DFT results

crystal & space group & case & method & result \\
\hline
NiPdGeSi & Pmn21 & biaxially strained by -1% in the (100) plane & DFT-PBE & density of states N(E) averaged over approximately EF ± 0.2 eV 0.326 states/eV per atom; E_strain 1.045 meV per atom; average in-plane stress (tensile positive) -0.856 GPa \\
ReWS4 & P-6m2 & - & rev-vdW-DF2 & density of states N(E) averaged over approximately EF ± 0.2 eV 0.574 states/eV per atom; spin polarisation near the Fermi level 12.02 %; maximum local spin moment 0.314 Bohr magnetons \\
Al8C4S3O & R3m & biaxially strained by +1% in the (0001) plane & DFT-PBEsol & a-axis length 6.829 Å; unit-cell parameter c 17.94 Å; density ρ 2.586 g/cc; mean nearest-neighbor separation 2.001 Å; shortest bond length from Al to its first coordination sphere 1.886 Å; maximum distance from Al to its first-shell neighbors 2.012 Å \\
Cu2Ni3Co3 & Pmm2 & biaxially strained by +2% in the (100) plane & EAM (force field) & mean atomic volume 12 Å^3/atom \\